We ran r²SCAN on tetragonal Ti2FePtSb2 (I-42d, No. 122) and found that its rms vibrational amplitude of titanium in the c direction at 298 K is 0.069 angstrom, its rms displacement of Ti perpendicular to c at 298 K is 0.069 angstrom, its rms vibrational amplitude of iron in the c direction at 298 K is 0.064 angstrom, its rms displacement of Fe perpendicular to c at 298 K is 0.065 angstrom, its rms vibrational amplitude of platinum in the c direction at 298 K is 0.063 angstrom and its rms displacement of Pt perpendicular to c at 298 K is 0.063 angstrom.

We ran r²SCAN on low-temperature monoclinic BaBiO3 (P21/c, No. 14) and found that its rms vibrational amplitude of O in the a direction at 298 K is 0.121 angstrom, its u_rms(O) along b at 298 K is 0.139 angstrom and its rms vibrational amplitude of oxygen in the c direction at 298 K is 0.123 angstrom.

We ran r²SCAN on orthorhombic BaMg5Si3 (Cmcm, No. 63) and found that its rms vibrational amplitude of Si in the a direction at 298 K is 0.095 angstrom, its u_rms(Si) along b at 298 K is 0.110 angstrom and its rms vibrational amplitude of silicon in the c direction at 298 K is 0.096 angstrom.

When monoclinic C4H4BrCsN2O3 (P21/c, No. 14) is calculated with r²SCAN+rVV10, the rms vibrational amplitude of Cs in the a direction at 298 K is 0.149 angstrom, the u_rms(Cs) along b at 298 K is 0.143 angstrom, the rms vibrational amplitude of cesium in the c direction at 298 K is 0.155 angstrom, the rms vibrational amplitude of C in the a direction at 298 K is 0.138 angstrom, the u_rms(C) along b at 298 K is 0.146 angstrom and the rms vibrational amplitude of carbon in the c direction at 298 K is 0.150 angstrom.

We ran r²SCAN on orthorhombic YNiSn (Pnma, No. 62) and found that its rms vibrational amplitude of Sn in the a direction at 298 K is 0.087 angstrom, its u_rms(Sn) along b at 298 K is 0.074 angstrom and its rms vibrational amplitude of tin in the c direction at 298 K is 0.079 angstrom.

When orthorhombic Ba2WO5 (Pnma, No. 62) is calculated with r²SCAN, the rms vibrational amplitude of Ba in the a direction at 298 K is 0.098 angstrom, the u_rms(Ba) along b at 298 K is 0.089 angstrom, the rms vibrational amplitude of barium in the c direction at 298 K is 0.088 angstrom, the rms vibrational amplitude of W in the a direction at 298 K is 0.071 angstrom, the u_rms(W) along b at 298 K is 0.072 angstrom and the rms vibrational amplitude of tungsten in the c direction at 298 K is 0.065 angstrom.

We ran r²SCAN+rVV10 on monoclinic K2Sc2NpS6 (C2/m, No. 12) and found that its rms vibrational amplitude of Np in the a direction at 298 K is 0.078 angstrom, its u_rms(Np) along b at 298 K is 0.076 angstrom, its rms vibrational amplitude of neptunium in the c direction at 298 K is 0.099 angstrom, its rms vibrational amplitude of S in the a direction at 298 K is 0.094 angstrom, its u_rms(S) along b at 298 K is 0.094 angstrom and its rms vibrational amplitude of sulfur in the c direction at 298 K is 0.100 angstrom.

When trigonal BaAg2S2 (P-3m1, No. 164) is calculated with r²SCAN, the rms vibrational amplitude of silver in the c direction at 298 K is 0.142 angstrom, the rms displacement of Ag perpendicular to c at 298 K is 0.164 angstrom, the rms vibrational amplitude of barium in the c direction at 298 K is 0.108 angstrom, the rms displacement of Ba perpendicular to c at 298 K is 0.099 angstrom, the rms vibrational amplitude of sulfur in the c direction at 298 K is 0.105 angstrom and the rms displacement of S perpendicular to c at 298 K is 0.106 angstrom.

We ran r²SCAN on kukharenkoite-(La) (Ba2La(CO3)3F) and found that its rms vibrational amplitude of C in the a direction at 298 K is 0.087 angstrom, its u_rms(C) along b at 298 K is 0.085 angstrom, its rms vibrational amplitude of carbon in the c direction at 298 K is 0.091 angstrom, its rms vibrational amplitude of O in the a direction at 298 K is 0.108 angstrom, its u_rms(O) along b at 298 K is 0.101 angstrom and its rms vibrational amplitude of oxygen in the c direction at 298 K is 0.117 angstrom.

We ran r²SCAN+rVV10 on MnOSe (Pnma) and found that its rms vibrational amplitude of Mn in the a direction at 298 K is 0.069 angstrom, its u_rms(Mn) along b at 298 K is 0.074 angstrom, its rms vibrational amplitude of manganese in the c direction at 298 K is 0.110 angstrom, its rms vibrational amplitude of O in the a direction at 298 K is 0.081 angstrom, its u_rms(O) along b at 298 K is 0.086 angstrom and its rms vibrational amplitude of oxygen in the c direction at 298 K is 0.111 angstrom.

We ran r²SCAN+rVV10 on rhombohedral TlErSe2 (R-3m, No. 166) and found that its rms vibrational amplitude of thallium in the c direction at 298 K is 0.150 angstrom, its rms displacement of Tl perpendicular to c at 298 K is 0.147 angstrom, its rms vibrational amplitude of erbium in the c direction at 298 K is 0.102 angstrom, its rms displacement of Er perpendicular to c at 298 K is 0.087 angstrom, its rms vibrational amplitude of selenium in the c direction at 298 K is 0.098 angstrom and its rms displacement of Se perpendicular to c at 298 K is 0.095 angstrom.

When tetragonal La3V2N6 (I4/mmm, No. 139) is calculated with r²SCAN, the rms vibrational amplitude of lanthanum in the c direction at 298 K is 0.063 angstrom, the rms displacement of La perpendicular to c at 298 K is 0.066 angstrom, the rms vibrational amplitude of vanadium in the c direction at 298 K is 0.057 angstrom, the rms displacement of V perpendicular to c at 298 K is 0.063 angstrom, the rms vibrational amplitude of nitrogen in the c direction at 298 K is 0.077 angstrom and the rms displacement of N perpendicular to c at 298 K is 0.077 angstrom.

When 2H-CsNiF3 is calculated with r²SCAN+U, the rms vibrational amplitude of cesium in the c direction at 298 K is 0.201 angstrom, the rms displacement of Cs perpendicular to c at 298 K is 0.136 angstrom, the rms vibrational amplitude of nickel in the c direction at 298 K is 0.110 angstrom, the rms displacement of Ni perpendicular to c at 298 K is 0.121 angstrom, the rms vibrational amplitude of fluorine in the c direction at 298 K is 0.134 angstrom and the rms displacement of F perpendicular to c at 298 K is 0.137 angstrom.

We ran r²SCAN+U on MnAl2AsO8 (Cmmm) and found that its rms vibrational amplitude of Mn in the a direction at 298 K is 0.050 angstrom, its u_rms(Mn) along b at 298 K is 0.054 angstrom, its rms vibrational amplitude of manganese in the c direction at 298 K is 0.045 angstrom, its rms vibrational amplitude of Al in the a direction at 298 K is 0.058 angstrom, its u_rms(Al) along b at 298 K is 0.064 angstrom and its rms vibrational amplitude of aluminum in the c direction at 298 K is 0.051 angstrom.

We ran r²SCAN+rVV10 on tetragonal Cu2CdSnTe4 (I-42m, No. 121) and found that its rms vibrational amplitude of copper in the c direction at 298 K is 0.145 angstrom, its rms displacement of Cu perpendicular to c at 298 K is 0.137 angstrom, its rms vibrational amplitude of cadmium in the c direction at 298 K is 0.137 angstrom, its rms displacement of Cd perpendicular to c at 298 K is 0.138 angstrom, its rms vibrational amplitude of tin in the c direction at 298 K is 0.107 angstrom and its rms displacement of Sn perpendicular to c at 298 K is 0.114 angstrom.

We ran r²SCAN on Y3AuO6 (P-1) and found that its rms vibrational amplitude of O in the a direction at 298 K is 0.079 angstrom, its u_rms(O) along b at 298 K is 0.075 angstrom and its rms vibrational amplitude of oxygen in the c direction at 298 K is 0.081 angstrom.

We ran r²SCAN on orthorhombic La2GaSbO7 (Imma, No. 74) and found that its rms vibrational amplitude of Sb in the a direction at 298 K is 0.051 angstrom, its u_rms(Sb) along b at 298 K is 0.053 angstrom, its rms vibrational amplitude of antimony in the c direction at 298 K is 0.053 angstrom, its rms vibrational amplitude of O in the a direction at 298 K is 0.075 angstrom, its u_rms(O) along b at 298 K is 0.078 angstrom and its rms vibrational amplitude of oxygen in the c direction at 298 K is 0.076 angstrom.

When double perovskite Ca2InTaO6 is calculated with r²SCAN, the rms vibrational amplitude of Ca in the a direction at 298 K is 0.083 angstrom, the u_rms(Ca) along b at 298 K is 0.079 angstrom, the rms vibrational amplitude of calcium in the c direction at 298 K is 0.089 angstrom, the rms vibrational amplitude of In in the a direction at 298 K is 0.062 angstrom, the u_rms(In) along b at 298 K is 0.059 angstrom and the rms vibrational amplitude of indium in the c direction at 298 K is 0.060 angstrom.

When GaAl3N4 (Pm) is calculated with r²SCAN, the rms vibrational amplitude of N in the a direction at 298 K is 0.060 angstrom, the u_rms(N) along b at 298 K is 0.059 angstrom and the rms vibrational amplitude of nitrogen in the c direction at 298 K is 0.058 angstrom.

We ran r²SCAN on Y2O2(SO4) (C2/c) and found that its rms vibrational amplitude of O in the a direction at 298 K is 0.095 angstrom, its u_rms(O) along b at 298 K is 0.087 angstrom and its rms vibrational amplitude of oxygen in the c direction at 298 K is 0.086 angstrom.

When orthorhombic Sr2Al6O11 (Pnnm, No. 58) is calculated with r²SCAN, the rms vibrational amplitude of Sr in the a direction at 298 K is 0.097 angstrom, the u_rms(Sr) along b at 298 K is 0.080 angstrom, the rms vibrational amplitude of strontium in the c direction at 298 K is 0.099 angstrom, the rms vibrational amplitude of Al in the a direction at 298 K is 0.063 angstrom, the u_rms(Al) along b at 298 K is 0.067 angstrom and the rms vibrational amplitude of aluminum in the c direction at 298 K is 0.061 angstrom.

We ran r²SCAN+U on tetragonal CoZrSbO6 (P42nm, No. 102) and found that its rms vibrational amplitude of cobalt in the c direction at 298 K is 0.057 angstrom, its rms displacement of Co perpendicular to c at 298 K is 0.070 angstrom, its rms vibrational amplitude of zirconium in the c direction at 298 K is 0.058 angstrom, its rms displacement of Zr perpendicular to c at 298 K is 0.070 angstrom, its rms vibrational amplitude of antimony in the c direction at 298 K is 0.051 angstrom and its rms displacement of Sb perpendicular to c at 298 K is 0.056 angstrom.

When InAl7N8 (Cm) is calculated with r²SCAN, the rms vibrational amplitude of N in the a direction at 298 K is 0.061 angstrom, the u_rms(N) along b at 298 K is 0.060 angstrom and the rms vibrational amplitude of nitrogen in the c direction at 298 K is 0.060 angstrom.

When monoclinic Cu2TiSe3 (C2/m, No. 12) is calculated with r²SCAN, the rms vibrational amplitude of Se in the a direction at 298 K is 0.093 angstrom, the u_rms(Se) along b at 298 K is 0.093 angstrom and the rms vibrational amplitude of selenium in the c direction at 298 K is 0.090 angstrom.

We ran r²SCAN on CaHfWO6 (P-31c) and found that its rms vibrational amplitude of calcium in the c direction at 298 K is 0.079 angstrom, its rms displacement of Ca perpendicular to c at 298 K is 0.094 angstrom, its rms vibrational amplitude of hafnium in the c direction at 298 K is 0.107 angstrom, its rms displacement of Hf perpendicular to c at 298 K is 0.070 angstrom, its rms vibrational amplitude of tungsten in the c direction at 298 K is 0.086 angstrom and its rms displacement of W perpendicular to c at 298 K is 0.066 angstrom.

When Nb2CS2 (R-3m) is calculated with r²SCAN+rVV10, the rms vibrational amplitude of niobium in the c direction at 298 K is 0.073 angstrom, the rms displacement of Nb perpendicular to c at 298 K is 0.066 angstrom, the rms vibrational amplitude of carbon in the c direction at 298 K is 0.080 angstrom, the rms displacement of C perpendicular to c at 298 K is 0.068 angstrom, the rms vibrational amplitude of sulfur in the c direction at 298 K is 0.075 angstrom and the rms displacement of S perpendicular to c at 298 K is 0.073 angstrom.

We ran r²SCAN on tetragonal BaAg2Hg2O4 (P4/nbm, No. 125) and found that its rms vibrational amplitude of silver in the c direction at 298 K is 0.109 angstrom, its rms displacement of Ag perpendicular to c at 298 K is 0.159 angstrom, its rms vibrational amplitude of barium in the c direction at 298 K is 0.113 angstrom, its rms displacement of Ba perpendicular to c at 298 K is 0.102 angstrom, its rms vibrational amplitude of mercury in the c direction at 298 K is 0.106 angstrom and its rms displacement of Hg perpendicular to c at 298 K is 0.106 angstrom.

When orthorhombic Cu2GaF6 (Pnnm, No. 58) is calculated with r²SCAN, the rms vibrational amplitude of Cu in the a direction at 298 K is 0.127 angstrom, the u_rms(Cu) along b at 298 K is 0.115 angstrom, the rms vibrational amplitude of copper in the c direction at 298 K is 0.097 angstrom, the rms vibrational amplitude of Ga in the a direction at 298 K is 0.114 angstrom, the u_rms(Ga) along b at 298 K is 0.090 angstrom and the rms vibrational amplitude of gallium in the c direction at 298 K is 0.090 angstrom.

When monoclinic Ba2Cu2O3 (C2/m, No. 12) is calculated with r²SCAN, the rms vibrational amplitude of Ba in the a direction at 298 K is 0.112 angstrom, the u_rms(Ba) along b at 298 K is 0.108 angstrom, the rms vibrational amplitude of barium in the c direction at 298 K is 0.123 angstrom, the rms vibrational amplitude of Cu in the a direction at 298 K is 0.107 angstrom, the u_rms(Cu) along b at 298 K is 0.124 angstrom and the rms vibrational amplitude of copper in the c direction at 298 K is 0.107 angstrom.

When trigonal LaFeTeO6 (P-31c, No. 163) is calculated with r²SCAN+U, the rms vibrational amplitude of oxygen in the c direction at 298 K is 0.091 angstrom and the rms displacement of O perpendicular to c at 298 K is 0.087 angstrom.

When orthorhombic ZnAs is calculated with r²SCAN, the rms vibrational amplitude of Zn in the a direction at 298 K is 0.119 angstrom, the u_rms(Zn) along b at 298 K is 0.105 angstrom, the rms vibrational amplitude of zinc in the c direction at 298 K is 0.109 angstrom, the rms vibrational amplitude of As in the a direction at 298 K is 0.084 angstrom, the u_rms(As) along b at 298 K is 0.087 angstrom and the rms vibrational amplitude of arsenic in the c direction at 298 K is 0.089 angstrom.

When orthorhombic Rb2CuCl3 (Pnma, No. 62) is calculated with r²SCAN+rVV10, the rms vibrational amplitude of Rb in the a direction at 298 K is 0.144 angstrom, the u_rms(Rb) along b at 298 K is 0.151 angstrom, the rms vibrational amplitude of rubidium in the c direction at 298 K is 0.146 angstrom, the rms vibrational amplitude of Cu in the a direction at 298 K is 0.158 angstrom, the u_rms(Cu) along b at 298 K is 0.180 angstrom and the rms vibrational amplitude of copper in the c direction at 298 K is 0.164 angstrom.